* zinc-blende InSb (space group F-43m): revPBE+D3 B0 43 GPa; vs observed: bulk modulus 47 GPa (zincblende)
* NbIr (space group P4/mmm): vdW-DF2 B0 216 GPa; vs observed: bulk modulus 301 GPa (CuAu type)